First-principles data

1. Mg$_2$CdIn$_2$SiO$_8$ (space group Cm, no. 8): GGA-PBE (remark: doubtful: the cell and its end members may not have kept one structure) ΔH$_{mix}$ relative to Cd$_3$In$_2$SiO$_8$ (Cm) and Mg$_3$In$_2$SiO$_8$ (Cm) 6.204 meV atom⁻¹